When AlHMe2 adsorbed on α-cristobalite SiO2(101) with 2.4 OSiMe3 and 2.4 OH per nm² (coverage 0.61 per nm², intact) is calculated with ωB97M-V//r2SCAN+rVV10 (remark: not checked against measurements; distant slab atoms move, so it may depend on the cell's size; one of several forms of this termination; counts from the monomer, though the vapour can be largely dimers), the adsorption energy (negative if bound) is -1.18 eV.